tetragonal Fe1 Sc1 Si1 (P4/nmm, #129), Scᵢ⁰, 24-atom supercell by HSE06 hybrid DFT → DOS near EF (about ±0.4 eV) 0.449 states/eV per atom
orthorhombic Ba1 Br5 P1 Sr3 (Imm2, #44) by r2SCAN meta-GGA → volume 35.3 Å^3/atom
orthorhombic titanium monosilicide (010) surface (Cmcm, #63), 14.0 Å thick film by r2SCAN meta-GGA → work function φ 3.48 eV
tetragonal Fe1 Na1 P1 (101) surface (P4/nmm, #129), 6.5 Å thick film by DFT (PBEsol) → work function φ 3.67 eV
tetragonal As2 Ca1 Co2 (101) surface (I4/mmm, #139), 11.0 Å thick film by DFT (PBEsol) → net magnetic moment μ 0.05 μ_B/atom
AgFeAsO4 (I-4) by DFT-LDA → DOS near EF (about ±0.4 eV) 0.352 states/eV per atom, spin polarization near the Fermi level -96.01 %, highest spin magnetic moment among all atomic sites 3.552 Bohr magnetons
YTi2Co2 (I4/mmm), Cu substituting for Co, 1 in 10 by PET-OMat-S (machine-learned potential) → ΔE_sub 0.76 eV
Cs2Te3 (Cmc21) by HSE06@PBE → calculated bandgap 1.09 eV
monoclinic B1 Ca1 Ir1 (100) surface (C2/m, #12), 10.4 Å thick film by DFT-LDA → work function φ 4.35 eV
orthorhombic magnesium ditelluride (Pnnm, #58), Sb_Te, on 1 of 32 sublattice sites by r2SCAN+D3(BJ)-ATM (remark: doubtful: it includes the strain energy of another functional's geometry) → ΔE_sub 1.31 eV
monoclinic S1 Si1 Te1 (P2₁/c, #14), isolated sheet, number of layers: 2 by r2SCAN+D3(BJ) → conduction band minimum below the vacuum level 3.51 eV
orthorhombic Cu4 In4 S1 Se7 (Imm2, #44) by DFT (PBEsol) → power reflection coefficient at 589 nm 28.87 %, RI at 589 nm 2.939, k (589 nm) 1.006, RI at 193 nm 1.923, k (193 nm) 1.859
MgScNi, (001) film, about 8 Å thick (on the ordered crystal's own axes), with Zn for the outermost Mg by PBEsol+DMFT → maximum long-time d-shell magnetic moment in the paramagnetic phase 0.050 Bohr magnetons, highest instantaneous on-site magnetic moment of the d electrons 0.995 Bohr magnetons, quasiparticle mass enhancement 1.061
tetragonal Al3 Ba1 Zn1 (100) surface (I-4m2, #119), 13.4 Å thick film by DFT (PBEsol) → surface formation energy 0.92 J/m^2
Mo1 Nb1 S4, Al_Mo in a sheet, doped with 16.7% aluminum, biaxially strained in-plane by +4% by optB86b-vdW → DOS near EF (about ±0.4 eV) 0.451 states/eV per atom
Co2Pt3Cu3 (R3m) by r2SCAN meta-GGA → heat of formation 0.07 eV atom⁻¹
tetragonal Cr1 Mo3 Nb4 (P4/mmm, #123) by DFT (PBEsol) → volume 15.9 Å^3/atom
hexagonal Al3 As2 P1 (P6₃mc, #186) by r2SCAN meta-GGA → electron band mass 0.35 mₑ
LiRhGa2 (Fm-3m), Pd substituting for Rh, 1 in 8 by DFT (PBEsol) → DOS near EF (about ±0.4 eV) 0.372 states/eV per atom
tetragonal Ag7 Cu3 (110) surface (P4/mmm, #123), 8.1 Å thick film by EAM (force field) → surface formation energy 1.03 J/m^2
orthorhombic As1 In5 P1 Sb3 (010) surface (Imm2, #44), 6.7 Å thick film by HSE06 hybrid DFT → conduction band minimum below the vacuum level 4.29 eV
monoclinic Hg1 Pb2 S3 (010) surface (C2/m, #12), 14.8 Å thick film by DFT (PBEsol) → conduction band minimum below the vacuum level 4.24 eV
FeGe2 (P42/mnm), neutral Fe vacancy, 24-atom cell, Ge-rich by AM05 (remark: doubtful: it includes the strain energy of another functional's geometry) → ΔEf 2.02 eV
orthorhombic As1 La2 Pd1 (Cmcm, #63), Pd_As⁰, 32 atoms per supercell, pure elements as reference by SOGGA (remark: doubtful: it includes the strain energy of another functional's geometry) → ΔEf 2.46 eV